Computed values

LaY2ScO (space group P4/mmm)
functional: r2SCAN meta-GGA
formation energy: -1.21 eV per atom

CeFeSiN (space group P4/nmm)
functional: r2SCAN meta-GGA
formation energy: -1.04 eV per atom

Y2Ni3AlSi4 (space group P-4m2)
functional: r2SCAN meta-GGA
formation energy: -0.82 eV per atom

LaNiRuP2 (space group I-4m2)
functional: r2SCAN meta-GGA
formation energy: -1.05 eV per atom

SrIn2 (space group Imma)
functional: r2SCAN meta-GGA
formation energy: -0.60 eV per atom

ZrFeRuSn (space group F-43m)
functional: r2SCAN meta-GGA
formation energy: -0.32 eV per atom

IrPdGe2 (space group Pmn21)
functional: r2SCAN meta-GGA
formation energy: -0.41 eV per atom

ScTi2 (space group Cmcm)
functional: r2SCAN meta-GGA
formation energy: 0.06 eV per atom

CsRb2K2ReO6 (space group C2/m)
functional: r2SCAN meta-GGA
formation energy: -1.79 eV per atom

PtInTeO6 (space group P42nm)
functional: r2SCAN meta-GGA
formation energy: -1.07 eV per atom

Sc6Co2Ag (space group Immm)
functional: r2SCAN meta-GGA
formation energy: -0.17 eV per atom

Sr2CuWO6 (space group I4/mmm)
functional: r2SCAN meta-GGA
formation energy: -2.48 eV per atom

Ag2CuPdF6 (space group P21/c)
functional: r2SCAN meta-GGA
formation energy: -1.44 eV per atom

Ca2Cu6As5 (space group I4/mmm)
functional: r2SCAN meta-GGA
formation energy: -0.43 eV per atom

CsNaPuO3 (space group P21/m)
functional: r2SCAN meta-GGA
formation energy: -2.45 eV per atom

OsSi (space group Pm-3m)
functional: r2SCAN meta-GGA
formation energy: -0.35 eV per atom
measured: OsSi (P213): formation enthalpy -65.2 kJ/mol (298 K)